Computed values

ReSc6O12 (R-3, rhombohedral), (10-11) surface plane, 11.7 Å thin film / DFT (PBEsol) / magnetic moment: 0.05 μB/atom
CuNi3Fe2 (P4/mmm, tetragonal), (110) surface plane, 7.0 Å thin film / DFT (PBEsol) / magnetic moment: 1.18 μB/atom
CrNbTaBa3O9 (P3m1, trigonal) / hybrid DFT (HSE06) / magnetic moment: 0.13 μB/atom
IrRu2O6, (0001)-oriented film, thickness ≈ 8 Å, indexed as {111} in the underlying cubic cell, Se substituted for the outermost O / DFT (r2SCAN) / magnetic moment: 0.33 μB/atom
CoNi6Ru5 (Immm, orthorhombic) / DFT (r2SCAN) / magnetic moment: 0.78 μB/atom
Ni3CoFe (I4mm, tetragonal), (110) surface plane, 5.2 Å thin film / HISS (remark: doubtful: the cells may be in different spin or electronic states, so their differences needn't come from the stated change) / magnetic moment: 1.53 μB/atom
VP2S6 (R3, rhombohedral) / r2SCAN+rVV10 / magnetic moment: 0.11 μB/atom
FePdP (P4/nmm), (100) surface, 10.8 Å film / DFT (LDA) / magnetic moment: 0.35 μB/atom
CoRu4Mo (P-6m2, hexagonal), (11-20) surface plane, 6.7 Å thin film / DFT (r2SCAN) / magnetic moment: 0.61 μB/atom
Fe4Co4PtNi (Amm2) / BLYP / magnetic moment: 1.76 μB/atom
MnSe2O5 (C2/c, monoclinic) / HISS / magnetic moment: 0.62 μB/atom
PtNiO3 (R-3, rhombohedral), (11-20) surface plane, 5.1 Å thin film / DFT (r2SCAN) (remark: not the ground state) / magnetic moment: 0.51 μB/atom
Bi2Ni2CeLa (P-4m2, tetragonal) / DFT (PBEsol) (remark: doubtful) / magnetic moment: 0.14 μB/atom
CoMn2S5O (Cm, monoclinic) / hybrid DFT (HSE06) / magnetic moment: 0.58 μB/atom
InRh2U2 (P4/mbm, tetragonal), (100) surface plane, 11.3 Å thin film / DFT (r2SCAN) / magnetic moment: 0.88 μB/atom
MnV2Br6 (C2/m, monoclinic) / DFT (LDA) (remark: not the ground state) / magnetic moment: 1.22 μB/atom